Ce2AgAuSi2 in P3m1 | MACE-MPA-0 (machine-learned potential) | Hill shear modulus 38.01 GPa | aggregate Young's modulus Y (VRH) 96.37 GPa | c11 148.5 GPa | c12 49.88 GPa | c13 49.70 GPa | c33 70.32 GPa
Sc6CuTeSe in P-62c | PET-OMat-S (machine-learned potential) | Hill shear modulus 34.31 GPa | aggregate Young's modulus Y (VRH) 88.91 GPa | maximum phonon frequency at Γ (simulation cell) 252.7 cm⁻¹ | energy relative to the P-6 ordering 7.757 meV per atom | Poisson's ratio ν_H in the Hill approximation 0.296 | polycrystalline longitudinal sound velocity 5.007 km s⁻¹
MgCePd2P2 in P-3m1 | PET-OMat-S (machine-learned potential) | Hill shear modulus 39.16 GPa | aggregate Young's modulus Y (VRH) 103.2 GPa | c11 225.9 GPa | c12 98.20 GPa | c13 56.27 GPa | c33 89.94 GPa
InAl5P6 in C222 | GFN1-xTB (tight binding) | Hill shear modulus 33.76 GPa | aggregate Young's modulus Y (VRH) 87.19 GPa | Poisson's ratio ν_H in the Hill approximation 0.291 | empirically predicted hardness H_V 5.097 GPa | polycrystalline longitudinal sound velocity 6.514 km s⁻¹ | v_t (polycrystal) 3.534 km s⁻¹
Zr4FeNiAs2 in Pm | MACE-MPA-0 (machine-learned potential) | Hill shear modulus 57.95 GPa | aggregate Young's modulus Y (VRH) 151.3 GPa | Poisson's ratio ν_H in the Hill approximation 0.305 | polycrystalline longitudinal sound velocity 5.289 km s⁻¹ | v_t (polycrystal) 2.799 km s⁻¹ | Debye temperature from elastic constants 357.7 K
Hf2Ta3Bi4 in Cm | PET-MAD-S 1.6 (machine-learned potential) | Hill shear modulus 36.40 GPa | aggregate Young's modulus Y (VRH) 93.64 GPa | Poisson's ratio ν_H in the Hill approximation 0.286 | polycrystalline longitudinal sound velocity 3.007 km s⁻¹ | v_t (polycrystal) 1.646 km s⁻¹ | Debye temperature from elastic constants 189.8 K
Co7Ag in P-6m2 | MACE-MPA-0 (machine-learned potential) | Hill shear modulus 70.28 GPa | aggregate Young's modulus Y (VRH) 186.1 GPa | c11 279.2 GPa | c12 134.4 GPa | c13 108.9 GPa | c33 324.2 GPa
Ag2SrO2 in P-3m1, on the lattice of Na2SrO2 | MACE-MPA-0 (machine-learned potential) | Hill shear modulus 33.39 GPa | aggregate Young's modulus Y (VRH) 90.47 GPa | c11 143.8 GPa | c12 75.07 GPa | c13 92.82 GPa | c33 125.1 GPa